First-principles data

We ran HSE06 on Cs6RaBr8 in R-3 and found that its calculated band gap is 5.28 eV.

We ran HSE06 on cubic MoCs2I6 in Fm-3m, cubic and found that its calculated band gap is 0.46 eV.

When tetragonal RhNi3Ca2P4 in P-4m2, tetragonal is calculated with r²SCAN, the calculated band gap is 0.00 eV.

We ran HSE06 on cubic AlCr4Nb in F-43m, cubic and found that its calculated band gap is 0.00 eV.

When CdFe2Br8 in C2/m is calculated with HSE06, the calculated band gap is 2.73 eV.

When monoclinic C10H7ClN2O2 in P21, monoclinic is calculated with HSE06, the calculated band gap is 1.95 eV.

When tetragonal BeCdTe2 in P-4m2, tetragonal is calculated with HSE06, the calculated band gap is 2.35 eV.

When tetragonal TaUNa2O6 in P4mm, tetragonal is calculated with HSE06, the calculated band gap is 3.80 eV.

When Tm2Te4SO14 in P-1 is calculated with HSE06 (remark: 4f levels left out), the calculated band gap is 4.87 eV.

When AgAu6Al in P4/mmm is calculated with r²SCAN, the calculated band gap is 0.00 eV.

We ran HSE06 on tetragonal Ag4IBr2Cl in I-42m, tetragonal and found that its calculated band gap is 2.45 eV.

We ran HSE06 on rhombohedral HfZnO3 in R-3c, rhombohedral and found that its calculated band gap is 5.25 eV.

When rhombohedral WBi6O12 in R-3, rhombohedral is calculated with GW (G0W0@r²SCAN), the calculated band gap is 3.58 eV.

We ran r²SCAN+U on trigonal PuCoCdO6 in P-31c, trigonal and found that its calculated band gap is 1.26 eV.

We ran HSE06 on BiVO4 in Pbcn and found that its calculated band gap is 3.73 eV.

When monoclinic Bi2La4SbAs in P2/m, monoclinic is calculated with HSE06, the calculated band gap is 0.00 eV.

We ran r²SCAN+rVV10 on monoclinic ScHo2Na3Te6 in C2/m, monoclinic (remark: 4f levels left out) and found that its calculated band gap is 1.25 eV.

When cubic Al2HgSe4 in Fd-3m, cubic is calculated with HSE06, the calculated band gap is 1.37 eV.

We ran HSE06 on Gd2PuO6 in Immm and found that its calculated band gap is 1.46 eV.

We ran HSE06 on orthorhombic SnGe5Te7 in Cmc21, orthorhombic and found that its calculated band gap is 0.00 eV.

We ran HSE06 on monoclinic InMn2Na3Se6 in C2/m, monoclinic and found that its calculated band gap is 0.00 eV.

We ran r²SCAN on tetragonal Al4Ga3PtSr2 in P-4m2, tetragonal and found that its calculated band gap is 0.00 eV.

We ran r²SCAN+U on Bi2NiSbO8 in Cmmm and found that its calculated band gap is 0.00 eV.

We ran HSE06 on orthorhombic TaPuCe2N5 in Cmc21, orthorhombic and found that its calculated band gap is 0.79 eV.